NbSeTe₃W, nanosheet / MACE-MPA-0 (machine-learned potential) / ΔE_mix vs. isostructural 2D NbWSe₄ and 2D NbWTe₄: 12.26 meV/atom
NbSe₂Te₂W, nanosheet / MACE-MPA-0 (machine-learned potential) / ΔE_mix vs. isostructural 2D NbWSe₄ and 2D NbWTe₄: 0.446 meV/atom